crystal & symmetry & system & functional & remark & result \\
\hline
TaAlO$_{4}$ & I$\bar{4}$m2 & ε$_{biax}$ = -2% in the (001) plane & PBE & - & energy relative to the unstrained cell 10.57 meV/atom; mean in-plane stress, positive in tension -7.045 GPa \\
Fe$_{5}$Mn$_{2}$ & R$\bar{3}$m & +3% uniaxial strain parallel to [0001] & MEAM (force field) & - & energy relative to the unstrained cell 6.119 meV/atom; uniaxial stress, positive in tension 5.448 GPa \\
HfSTe & - & free-standing 2D crystal, both in-plane lattice constants changed by +1.5% & PET-MAD-S 1.6+D3(BJ) (machine-learned potential) & - & energy relative to the unstrained cell 4.365 meV/atom; mean in-plane stress, positive in tension 1.169 N/m \\
Hf$_{2}$SrBaO$_{6}$ & P4/mmm & ε$_{biax}$ = +1.5% in the (001) plane & PET-OMAD-S (machine-learned potential) & - & energy relative to the unstrained cell 7.118 meV/atom; mean in-plane stress, positive in tension 5.268 GPa \\
InCuPI & I2$_{1}$2$_{1}$2$_{1}$ & ε$_{biax}$ = +1.5% in the (100) plane & PBEsol & - & energy relative to the unstrained cell 1.647 meV/atom; mean in-plane stress, positive in tension 0.708 GPa \\
ZrTiO4 & I-4m2 & +4.5% biaxial strain in the (001) plane & AM05 & - & energy relative to the unstrained cell 41.08 meV/atom; mean in-plane stress, positive in tension 11.25 GPa \\
Mo$_{5}$Nb & Cmmm & ε$_{biax}$ = +2% in the (001) plane & PET-MAD-S 1.6 (machine-learned potential) & - & energy relative to the unstrained cell 12.16 meV/atom; mean in-plane stress, positive in tension 5.862 GPa \\
InGaAl6N8 & Pm & +2.4% uniaxial strain along [010] & PBEsol & - & energy relative to the unstrained cell 5.389 meV/atom; uniaxial stress, positive in tension 6.483 GPa \\
Sc$_{2}$GeSiO$_{7}$ & Cm & applied [010]–[001] shear of +1.5% & PET-MAD-S 1.6 (machine-learned potential) & - & energy relative to the unstrained cell 0.689 meV/atom; shear stress 1.209 GPa \\
AlScN$_{2}$ & Cm & +1.5% uniaxial strain parallel to [001] & PET-OMat-S (machine-learned potential) & - & energy relative to the unstrained cell 0.483 meV/atom; uniaxial stress, positive in tension 0.910 GPa \\
In$_{4}$SbBi$_{3}$ & Pmma & applied [100]–[001] shear of +6.75% & WC & doubtful & energy relative to the unstrained cell 5.942 meV/atom \\
MoWSTe$_{3}$ & P3m1 & ε$_{biax}$ = +2.4% in the (0001) plane & rev-vdW-DF2 & - & energy relative to the unstrained cell 13.20 meV/atom; mean in-plane stress, positive in tension 3.698 GPa \\
SnCuAg$_{2}$ & P2$_{1}$/m & ε$_{biax}$ = +3% in the (100) plane & LAK & doubtful: it includes the strain energy of another functional's geometry & energy relative to the unstrained cell -26.76 meV/atom \\
Cu3PS4 & Pm & +1.6% biaxial strain in the (001) plane & PET-OMAD-S (machine-learned potential) & - & energy relative to the unstrained cell 3.976 meV/atom; mean in-plane stress, positive in tension 2.282 GPa \\
HgMgS$_{2}$ & R3m & -2.4% uniaxial strain parallel to [11$\bar{2}$0] & PBE+D3 & - & energy relative to the unstrained cell 1.829 meV/atom; uniaxial stress, positive in tension -1.003 GPa \\
Al3In & I4/mmm & -2% biaxial strain in the (001) plane & PET-OMat-S (machine-learned potential) & - & energy relative to the unstrained cell 3.479 meV/atom; mean in-plane stress, positive in tension -1.569 GPa \\